- diamond (Fd-3m) with B on 3.12% of the C sites (5.5×10²¹ cm⁻³), periodic array of neutral dopants, at the undoped r2SCAN lattice, no spin-orbit coupling: HSE06 on r²SCAN geometries (remark: this method missed its lab check) hole optical effective mass 0.543 mₑ, unscreened plasma frequency 3.75 eV
- wz-GaN with a cation-site Gd concentration of 33.3%, (0001) film under 0% biaxial strain, one quasirandom Ga32Gd16N48 supercell, lowest of the unconstrained polarization-reversal paths found, 48 f.u. reversed: HSE06 on r²SCAN+rVV10 geometries (remark: not checked against measurements) polarisation switching barrier 38.8 meV per formula unit
- C diffusion along the Σ13 (510)[001] symmetric tilt grain boundary in fcc Cu: RPBE (remark: the same calculation in r2SCAN missed its lab check) segregation energy, E_seg, with respect to the most stable bulk site in Cu (negative for attraction) -0.75 eV
- cubic GaAs, point defect W_Ga, charge +1, spin 1, about Td symmetry, nucleus: As with 4 Ga at 2.45 to 2.46 Å, 6.18 Å from the atom with the most spin, mean of 12 alike: r²SCAN on HSE06 geometries arsenic-75 quadrupolar coupling constant C_Q 11.9 MHz, net unpaired spin inside the atomic Voronoi polyhedron 0.003 electrons
- a-InGaZnO4 at a low density of 5.24 g/cm³, O atom (bonded to 1 In, 1 Ga and 2 Zn; 3.52 Å from the defect) at an O vacancy with one H 2.3 Å away (charge +1; as H on metal; the missing O was bonded to 1 In, 1 Ga and 1 Zn; the metals nearest to the vacant site are In at 2.1 Å, Zn at 2.4 Å, Ga at 3.3 Å, In at 3.5 Å and Zn at 3.7 Å): HSE06 on r²SCAN geometries (remark: such values missed their lab check; a learned potential made the glass; includes a lasting rearrangement of the glass) C_Q(¹⁷O) 2.73 MHz
- the reactant complex of the gas-phase ligand exchange Mo(CH3)Cl4 + Al(CH3)3 → Mo(CH3)2Cl3 + Al(CH3)2Cl, doublet: ωB97X-D3(BJ) entropy relative to the separated reactants at 298 K and 1 bar -171.6 J/(mol K), Hirshfeld charge of the first reactant fragment 0.25 e, net spin population on the first reactant fragment 0.99
- β-Si3N4 (space group P6_3/m), (O_N–B_Si) defect complex, N site, CN = 3 (Si), d_avg = 1.73 Å, M = 0 μB (q = 0), 1 μB (q = -1): DD-r²SCAN (remark: one charge is never the lowest (negative U); such values missed their lab check) Franck–Condon relaxation energy in charge state 0 after a vertical transition from charge state -1 1.63 eV, mean number of phonons emitted (Huang–Rhys factor) on relaxing in charge state 0 from the charge -1 geometry 20, effective phonon energy at charge 0, 0/-1 configuration coordinate 77 meV, Franck–Condon relaxation energy in charge state -1 after a vertical transition from charge state 0 0.92 eV, mean number of phonons emitted (Huang–Rhys factor) on relaxing in charge state -1 from the charge 0 geometry 12, effective phonon energy at charge -1, 0/-1 configuration coordinate 70 meV
- hfac (hexafluoroacetylacetonate) H-loss step Rh(hfac)(CO)2* → Rh(CF3C(O)CC(CF3)O)(CO)2* + H* on Rh(111) precovered with 5.7 CO per nm², 1.57 nm² cell, hfac: hexafluoroacetylacetonate: harmonic transition-state theory on r²SCAN+rVV10//rev-vdW-DF2 (remark: the same calculation in rev-vdW-DF2 missed its lab check on clean surfaces' barriers; the barrier may be too high, as the path starts above the reactants' lowest state; the slab's lower magnetic state isn't used; may be too fast, as any rise to the separated fragments isn't counted) log10(k_f/s⁻¹) at 200 °C -0.8, log10(k_f/s⁻¹) at 300 °C 1.7, log10(k_f/s⁻¹) at 400 °C 3.5, log10 of the reactive sticking coefficient at 300 °C, neglecting site blocking by the layer 0.0